Formula, Symmetry, Method, Energy of formation [eV per atom]
Ca₂RhO₄, Cmce, r2SCAN, -2.3